First-principles data

compound	case	functional	density of states within about 0.4 eV of the Fermi energy [states/eV per atom]
A15 Nb₃Al	Hf_Nb center, site fraction 1/24	r2SCAN	1.143